rev-vdW-DF2 run on CH3CH2I adsorbed on Mo(110) precovered with 1.7 C6H6 per nm², 1.75 nm² cell finished: net Bader charge on the adsorbate = -0.23 e, work function change on adsorption = -0.19 eV, highest harmonic wavenumber of the adsorbate = 3065 cm-1
rev-vdW-DF2 run on Rh(acac)(cod) adsorbed on Rh(111) precovered with 15.9 Zn per nm², 1.57 nm² cell, acac: acetylacetonate, cod: 1,5-cyclooctadiene finished: net Bader charge on the adsorbate = -0.09 e, work function change on adsorption = -0.51 eV, highest harmonic wavenumber of the adsorbate = 3093 cm-1
rev-vdW-DF2 run on CH3 adsorbed on Ir(211) precovered with 1.6 (MeCp) per nm², 1.82 nm² cell finished: net Bader charge on the adsorbate = -0.20 e, work function change on adsorption = -0.11 eV, highest harmonic wavenumber of the adsorbate = 3005 cm-1
rev-vdW-DF2 run on atomic H adsorbed on Al/Cu-terminated η2-CuAl(001) (axes b < c < a) finished: net Bader charge on the adsorbate = -0.71 e, work function change on adsorption (one adsorbate per 1.23 nm²) = 0.24 eV, highest harmonic wavenumber of the adsorbate = 1761 cm-1